Zr$_2$PdGe$_2$ in C2/m, No. 12, tin substituting for germanium (SnGe) (next to 1 Ge, 3 Pd and 5 Zr), 1 out of 12
functional: DFT (r2SCAN)
a-axis lattice constant: 10.38 Å
b: 4.058 Å
lattice parameter c: 9.758 Å
average distance from the impurity site to the 9 nearest atoms: 2.824 Å
relative change in mean atomic volume: 1.623 %

Mg$_5$La$_2$Y in I4/mmm, No. 139
functional: PET-MAD-S 1.6 (machine-learned potential)
cell volume per atom: 28.0 Å³ per atom

Ca$_3$Cu$_8$Ga$_3$ in P$\bar{1}$, No. 2, neutral copper vacancy defect (VCu) (next to 3 Ca, 3 Cu and 4 Ga), supercell size: 28 atoms
functional: DFT (r2SCAN)
near-Fermi-level density of states (DOS, window half-width ≈ 0.4 eV): 0.415 states/eV per atom

Al2B4N5P in R3, sheet, 1 layer
functional: TASK
calculated bandgap energy: 2.64 eV

AgBi$_2$SbTe$_4$ in I4/mmm, No. 139
functional: hybrid DFT (HSE06)
E$_f$: -0.07 eV per atom

V$_3$Mo$_2$Sn in Cmmm, No. 65
functional: DFT (r2SCAN)
E$_f$: -0.08 eV per atom

V2TiMoO8 in Cmm2, (010) surface, 9.9 Å film
functional: r²SCAN+rVV10
WF: 5.04 eV

Y$_2$Ir$_4$CoSi$_3$ in P$\bar{4}$m2, No. 115, nickel substituting for iridium (NiIr) (site 1 of 3), 1 out of 16
functional: DFT (r2SCAN)
a-axis lattice constant: 4.064 Å
lattice parameter c: 9.956 Å
average distance from the impurity site to the 4 nearest atoms: 2.398 Å
relative change in mean atomic volume: -0.502 %

TiIr$_2$RhAl$_4$ in R$\bar{3}$m, No. 166, indium substituting for aluminum (InAl) (8-fold site), 1 out of 16
functional: optB88-vdW
remark: not the ground state
near-Fermi-level density of states (DOS, window half-width ≈ 0.4 eV): 0.579 states/eV per atom
spin polarisation of the electronic states near the Fermi level: 37.84 %
total spin magnetic moment of the cell: 6.836 Bohr magnetons
maximum local spin moment: 1.095 Bohr magnetons

Ir$_5$Rh$_2$Co$_7$ in P3m1, No. 156
functional: DFT (r2SCAN)
a-axis lattice constant: 2.661 Å
lattice parameter c: 29.20 Å

W$_4$S$_6$TeSe in Pm, No. 6
functional: rev-vdW-DF2
average electron effective mass: 0.44 m0

copper(I) tetracyanoborate in P$\bar{4}$3m, No. 215, molybdenum substituting for copper (MoCu), 1 out of 4
functional: HLE17
total spin magnetic moment of the cell: 0.982 Bohr magnetons
maximum local spin moment: 0.394 Bohr magnetons

KCoCl$_3$ in P6$_3$/mmc, No. 194, (10$\bar{1}$0) surface, 11.8 Å thick layer
functional: vdW-DF2
remark: doubtful
WF: 5.10 eV

Sr3MgP in Pm-3m
functional: MN15-L
near-Fermi-level density of states (DOS, window half-width ≈ 0.4 eV): 0.943 states/eV per atom

VPt2Se4Te2 in C2/m, S substituting for Te, 1 in 6
functional: DFT (r2SCAN)
near-Fermi-level density of states (DOS, window half-width ≈ 0.4 eV): 0.334 states/eV per atom
spin polarisation of the electronic states near the Fermi level: 44.06 %
total spin magnetic moment of the cell: 3.727 Bohr magnetons
maximum local spin moment: 1.730 Bohr magnetons

NdSF in P4/nmm, No. 129
functional: MS0
maximum local spin moment: 2.589 Bohr magnetons

FePt$_4$Ni$_7$ in P$\bar{1}$, No. 2
functional: MACE-MPA-0 (machine-learned potential)
Voigt–Reuss–Hill shear modulus: 84.05 GPa
E$_{VRH}$: 223.1 GPa
Hill-averaged Poisson ratio: 0.327
polycrystalline longitudinal elastic wave velocity v$_l$: 4.913 km/s
shear sound speed (polycrystalline): 2.491 km/s
Debye temperature from elastic constants: 355.9 K

AlB$_2$N$_3$ in P6$_3$/mcm, No. 193, freestanding sheet, 2 layers thick
functional: r²SCAN+rVV10
IP: 5.59 eV

Zr$_8$Pt$_2$In$_3$Ga$_3$ in I4/mmm, No. 139
functional: DFT (PBEsol)
near-Fermi-level density of states (DOS, window half-width ≈ 0.4 eV): 0.679 states/eV per atom
Voigt–Reuss–Hill shear modulus: 52.63 GPa
E$_{VRH}$: 137.4 GPa
Γ-point frequency of the computational cell's topmost phonon branch: 246.0 1/cm
excess enthalpy over a mechanical mixture of P4/mmm Zr$_4$PtIn$_3$ and P4/mmm Zr$_4$PtGa$_3$: 24.38 meV/atom
Hill-averaged Poisson ratio: 0.305

SrPtAl$_6$ in P4/mmm, No. 123, neutral platinum vacancy defect (VPt), supercell size: 32 atoms, reference: pure elements
functional: DFT (PBEsol)
formation enthalpy: 4.00 eV

D024 TiPt3 in P63/mmc, Cd substituting for Pt (site 1 of 2), 1 in 24
functional: DFT (r2SCAN)
near-Fermi-level density of states (DOS, window half-width ≈ 0.4 eV): 0.564 states/eV per atom

K2Sn3Te5 in C2/m, (100) surface, 13.6 Å film
functional: HISS
calculated bandgap energy: 0.76 eV

Cd3Zn2S3Se2 in Imm2, (100) surface, 4.0 Å film
functional: DFT (PBEsol)
IP: 5.67 eV

CaPd2In7 in I4/mmm
functional: r²SCAN+SOC
near-Fermi-level density of states (DOS, window half-width ≈ 0.4 eV): 0.347 states/eV per atom